Formula; Space group; System; Theory; Remark; Surface energy [J/m²]
Pd7PtIn2Al2; Pmm2; (010) facet; r2SCAN+rVV10; -; 1.8
La2HfRuO6; P21/c; (101) surface; DFT (r2SCAN); may be polar; 1.6
Tl6Cd2Br3Cl7; Cm; (20-1) facet; r2SCAN+rVV10; -; 0.3
bismuth ferrite; P4mm; (201) facet; r2SCAN+U+rVV10; -; 1.1
BaCaPd4Si4; P4/mmm; (113) facet; DFT (r2SCAN); perhaps lowered by a distortion; 0.9
TiHg2; I4/mmm; (103) facet; DFT (r2SCAN); -; 0.9
NaNbS6; Cmcm; (011) surface; DFT (r2SCAN); perhaps lowered by a distortion; 0.1
RhPt4; I4/m; (100) surface; DFT (r2SCAN); -; 2.1
BaCa7Mn15BeP16; Cm; (001) facet; DFT (r2SCAN); may be polar; 1.5
Ti2GaGe3; Pmma; (001) facet; DFT (r2SCAN); -; 1.2
AgCuCdSiSe4; I-4; (100) facet; DFT (r2SCAN); -; 0.5
YPd2Cu6Au4; Immm; (013) surface; DFT (r2SCAN); -; 1.3
β-yttrium fluorosulfide; -; (0001) facet; r2SCAN+rVV10; -; 1.0
CuBe3AlO5; P63mc; (11-22) facet; DFT-PBEsol; may be polar; 1.8
Zr4W3Mo3Si2; P-6m2; (11-21) facet; DFT (r2SCAN); -; 2.6
Hf3BN; Pnma; (201) facet; DFT (r2SCAN); -; 2.6
antimony triazide; P-1; (121) facet; r2SCAN+rVV10; -; 0.2
half-Heusler MgAuSn; -; (100) facet; DFT (r2SCAN); -; 1.0
Pt2RhSi; Cmcm; (021) surface; DFT (r2SCAN); -; 1.9
FeCoSi; Pnma; (001) facet; DFT (r2SCAN); -; 1.9
SnNb2AsO7F; Pc; (210) facet; r2SCAN+rVV10; -; 0.9
TaOsB; Pnma; (112) facet; DFT (r2SCAN); -; 2.6
Ra2InPaO6; Fm-3m; (110) surface; DFT (r2SCAN); -; 1.2
Nd2Ni2In; I41/amd; (110) facet, spin-restricted; DFT (r2SCAN); -; 1.1
Sr5O2(AsO4)2; P4212; (100) facet; DFT (r2SCAN); -; 0.5
CdZn(NH2)F3; P21; (011) facet; DFT (r2SCAN); -; 0.5
TaIr8; I4/mmm; (211) surface; DFT (r2SCAN); -; 2.9
CuAl3PN5; C2221; (131) facet; DFT (r2SCAN); may be polar; 2.6
silicon disulfide; I-42d; (301) facet; DFT (r2SCAN); may be polar; 0.3
pyrochlore lanthanum zirconate; -; (211) facet; r2SCAN+rVV10; -; 1.9
Nd3Cu4Ge4; Immm; (001) surface; DFT (r2SCAN); -; 1.4
GeAs; I4mm; (101) surface; DFT (r2SCAN); -; 0.3